Calculated properties

Q: What does r2SCAN give for Mo2RuCo (P4/mmm)?
A: The D_calc is 10.68 g/cm³, the average nearest-neighbor distance ⟨dNN⟩ is 2.676 angstrom, the lattice parameter a is 3.821 angstrom, the cell parameter along the c axis is 3.748 angstrom and the average distance from the Ru site to its 12 nearest neighbors is 2.685 angstrom.